According to r2SCAN, diffusion of the Ta vacancy along the Σ13 (31-40) twin boundary in WC-type TaN (remark: not checked against measurements) has a migration barrier (along [0001]) of 1.15 eV, a migration barrier (along [5-720]) of 3.96 eV, a migration barrier in the easiest direction minus the bulk's of -0.90 eV and a migration barrier in the easiest direction minus the bulk's, plus the segregation energy of -2.00 eV.
According to r2SCAN, Cr diffusion via vacancies in IrAl (space group Pm-3m) (occupying the Al lattice site, associated with a missing Al atom) (remark: not checked against measurements; the ideal crystal is unstable in this method; activation energies built on it missed their lab check) has a migration barrier (in all three dimensions) of 3.48 eV and a top of the highest hop in which the guest moves (above the lowest guest-vacancy pair) of 3.48 eV.